Computed values

La₂TiNbGe₂ (space group P4̄m2)
functional: HSE06
density of states within about 0.2 eV of the Fermi level: 0.588 states/eV per atom
shear modulus (Hill average): 31.97 GPa
Young's modulus (Hill average): 79.91 GPa
elastic constant C11: 117.2 GPa
elastic constant C12: 71.62 GPa
elastic constant C13: 27.29 GPa

Ga4AlN4As (space group I-4m2), at 20 GPa
functional: HSE12
density of states within about 0.2 eV of the Fermi level: 0.022 states/eV per atom

HfOsCoGa (space group F4̄3m)
functional: AM05
density of states within about 0.2 eV of the Fermi level: 0.262 states/eV per atom
mean Fermi velocity: 2.452 10⁵ m/s

Ni₅PdCu₂ (space group I4/mmm)
functional: PBEsol
density of states within about 0.2 eV of the Fermi level: 1.171 states/eV per atom
spin polarisation near the Fermi level: -55.26 %
shear modulus (Hill average): 85.20 GPa
Young's modulus (Hill average): 224.8 GPa
elastic constant C11: 352.8 GPa
elastic constant C12: 98.64 GPa

MoAs (space group P-6m2), -1% uniaxial strain along [0001]
functional: PBEsol
density of states within about 0.2 eV of the Fermi level: 0.465 states/eV per atom
mean Fermi velocity: 5.363 10⁵ m/s
Drude plasma energy (mean over directions): 4.998 eV
Drude plasma energy (in the basal plane): 4.763 eV
Drude plasma energy (along c): 5.440 eV
resistivity times mean free path, ρλ (mean over directions): 12.09 10⁻¹⁶ Ω m²

CaCuNiGa2 (space group I-4m2)
functional: r2SCAN+rVV10
density of states within about 0.2 eV of the Fermi level: 0.504 states/eV per atom

LaMn₂Ga₂ (space group I4/mmm)
functional: PBEsol
remark: not the ground state
density of states within about 0.2 eV of the Fermi level: 1.033 states/eV per atom
spin polarisation near the Fermi level: -40.37 %
shear modulus (Hill average): 31.55 GPa
Young's modulus (Hill average): 84.19 GPa
elastic constant C11: 105.2 GPa
elastic constant C12: 79.39 GPa

Hf2Ti2O (space group P4/mmm), -1% uniaxial strain along [110]
functional: PBEsol
density of states within about 0.2 eV of the Fermi level: 0.885 states/eV per atom
energy relative to the unstrained cell: 1.336 meV/atom
uniaxial stress, positive in tension: -2.246 GPa

LuAsTe (space group P4/nmm)
functional: PBEsol
density of states within about 0.2 eV of the Fermi level: 0.354 states/eV per atom
shear modulus (Hill average): 41.30 GPa
Young's modulus (Hill average): 104.9 GPa
elastic constant C11: 133.8 GPa
elastic constant C12: 66.66 GPa
elastic constant C13: 43.60 GPa

D022 NbPd3 (space group I4/mmm), -1.5% biaxial strain in the (110) plane, other dimensions held
functional: r2SCAN+SOC
density of states within about 0.2 eV of the Fermi level: 0.437 states/eV per atom
mean Fermi velocity: 4.844 10⁵ m/s
energy relative to the unstrained cell: 11.28 meV/atom
mean in-plane stress, positive in tension: -8.242 GPa

CuPdP (space group F4̄3m)
functional: SCAN
density of states within about 0.2 eV of the Fermi level: 0.472 states/eV per atom
mean Fermi velocity: 8.154 10⁵ m/s

Zr₅TiSn₂ (space group I4/mmm)
functional: r2SCAN
density of states within about 0.2 eV of the Fermi level: 1.113 states/eV per atom

Nb₄InSiC₂ (space group P6̄m2), constrained to the Nb₄InGaC₂ lattice
functional: BEEF-vdW
density of states within about 0.2 eV of the Fermi level: 0.489 states/eV per atom

HfTa₃C₂N₂ (space group P3m1)
functional: LDA
density of states within about 0.2 eV of the Fermi level: 0.429 states/eV per atom

hexagonal diamond tin, -1.5% equibiaxial strain in (0001), other strain components zero
functional: vdW-DF2
density of states within about 0.2 eV of the Fermi level: 0.111 states/eV per atom
energy relative to the unstrained cell: 4.340 meV/atom
mean in-plane stress, positive in tension: -1.152 GPa

PtLiZn (space group I4mm), constrained to the PtAuZn lattice
functional: PBEsol
density of states within about 0.2 eV of the Fermi level: 0.266 states/eV per atom
mean Fermi velocity: 8.481 10⁵ m/s
Drude plasma energy (mean over directions): 5.965 eV
Drude plasma energy (in the basal plane): 6.305 eV
Drude plasma energy (along c): 5.216 eV
resistivity times mean free path, ρλ (mean over directions): 12.42 10⁻¹⁶ Ω m²

SrCaAu2Sn2 (space group P-3m1)
functional: BEEF-vdW
density of states within about 0.2 eV of the Fermi level: 0.366 states/eV per atom

Hf₂AlN (space group Immm)
functional: HSE06
density of states within about 0.2 eV of the Fermi level: 0.409 states/eV per atom
mean Fermi velocity: 5.317 10⁵ m/s
shear modulus (Hill average): 94.83 GPa
Young's modulus (Hill average): 237.3 GPa
Poisson's ratio (Hill average): 0.251
longitudinal speed of sound in a polycrystal: 5.217 km/s

Co₇Ga (space group Fm3̄m)
functional: r2SCAN+rVV10
density of states within about 0.2 eV of the Fermi level: 0.745 states/eV per atom
spin polarisation near the Fermi level: -67.29 %
largest spin moment on one atom: 1.915 μB

NbIr2Ga (space group I4/mmm)
functional: WC
density of states within about 0.2 eV of the Fermi level: 0.364 states/eV per atom
mean Fermi velocity: 3.849 10⁵ m/s

TaWS₃Te (space group P3m1)
functional: AM05
density of states within about 0.2 eV of the Fermi level: 0.437 states/eV per atom

Hf₂PtNi (space group Amm2)
functional: MS0
density of states within about 0.2 eV of the Fermi level: 0.549 states/eV per atom
mean Fermi velocity: 3.820 10⁵ m/s

Al₃InSe₄ (space group Pm3̄m), uniaxially strained by +0.8% along [110]
functional: PBEsol
remark: doubtful
density of states within about 0.2 eV of the Fermi level: 0.494 states/eV per atom

Ti₃Te₂ (space group I4/mmm)
functional: optPBE-vdW
density of states within about 0.2 eV of the Fermi level: 0.904 states/eV per atom
shear modulus (Hill average): 27.01 GPa
Young's modulus (Hill average): 66.76 GPa
elastic constant C11: 136.6 GPa
elastic constant C12: 57.95 GPa
elastic constant C13: 9.30 GPa